Simulation summary

formula; system; method; C_Q(⁶⁹Ga) [MHz]; spin-up minus spin-down electron count in the atom's Voronoi cell [electrons]
gallium nitride; B_Ga-B_Ga complex, charge +1, spin 1/2, about C1 symmetry, nucleus: Ga with 4 N at 1.93 to 1.99 Å, 4.36 Å from the atom with the most spin; DD-PBE0 on HSE06 geometries; 9.19; 0.013